Compound, Space group, System, Theory, Remark, Result
Sr2ZnSi3, "Fmmm, #69", -, r²SCAN, -, volume 23.1 Å³ per atom
stannite CuZn2InSe4, -, -, HISS, -, computed band gap by HISS 1.91 eV; computed excess of the least direct gap over the band gap by HISS 0.00 eV
TaOs3, "Pm-3m, #221", (221) surface, r²SCAN, -, work function 4.65 eV
Lu3Cu4Sn4, "Immm, #71", (011) surface, RPBE, -, adsorption energy of O by RPBE -0.916 eV; adsorption energy of OOH by RPBE 2.33 eV; adsorption energy of O less that of OOH by RPBE -3.25 eV
HfZnAl2, "P4/mmm, #123", (111) surface, r²SCAN, -, work function 4.52 eV
Ce3MgIr8, "R3m, #160", -, r²SCAN, -, net magnetic moment 0.00 μB per atom
InBr, Cmcm, (201) surface, r2SCAN+rVV10, -, surface energy 0.24 J/m²
Pb31MoSe32, "I4/mmm, #139", -, r2SCAN+rVV10, the magnetic order is undecided, net magnetic moment 0.06 μB per atom
TbRh3B2, "P6/mmm, #191", -, r²SCAN, -, formation energy -0.79 eV per atom
Ti2Nb2GaC3, P63/mmc, -, r²SCAN, -, formation energy -0.78 eV per atom
FeB-type HfB, "Pnma, #62", dilute Cu impurity, r²SCAN, -, heat of solution of Cu 0.89 eV; heat of solution of Cu at saturation 1.35 eV; change of volume by one atom of Cu 9.1 Å³; excess of the heat at saturation over that from the element 0.46 eV
Ag2CdSiTe2Se2, "C2, #5", Cu at an interstitial site (Cu_i), "the study of a defect (r2SCAN+rVV10, against HSE06's band edges)", -, "defect's formation energy in mid-gap, under the growth that favours it 0.83 eV; interstitial's formation energy in mid-gap, from its element 0.80 eV"
BiTiO3Br, "C2/m, #12", -, "HSE06 (on a learned potential's structures, which DFT didn't relax again where its forces were small, with any size correction from that potential's own relaxations, and in HSE06's lattice)", -, "migration barrier for interstitial Cu along the easiest path, by HSE06 0.241 eV"
Tl2BaO2, "R-3m, #166", neutral vacant O site (VO), r2SCAN+rVV10, -, change of the net moment by a vacancy 0.00 μB
PtTl, "P63/mmc, #194", (10-10) surface, RPBE, -, work function 3.97 eV
Ga3AlN4, "P-4m2, #115", -, r²SCAN, -, shear modulus 117 GPa; Young's modulus 294 GPa
La2SiO4(CN2), P21/c, -, r²SCAN, -, net magnetic moment 0.00 μB per atom
Y2GaAs, Cmcm, (010) surface, r2SCAN+rVV10, -, work function 3.65 eV
Li2CdZnP2, "R3m, #160", -, "the study of doping limits (r2SCAN, against HSE06's band edges)", -, n-type doping limit below the conduction-band bottom 0.86 eV; p-type doping limit above the valence-band top -0.16 eV; lower doping limit -0.16 eV
W3Si4, "I4/mmm, #139", (110) surface, r2SCAN+rVV10, -, work function 4.49 eV
CsGaS2-mC16, "C2/c, #15", -, an optimally tuned hybrid with spin-orbit coupling, -, computed band gap 5.42 eV
BiMgScSe4, "P2/m, #10", -, r2SCAN+rVV10, -, volume 24.4 Å³ per atom
NbGaGe, Fdd2, (010) surface, r²SCAN, -, work function 3.81 eV
Li6Be3(BO3)4, "P-1, #2", -, r²SCAN, -, volume that the loosest Li atom takes up 2.0 Å³; change of the cell's net moment with one Li atom removed 0.99 μB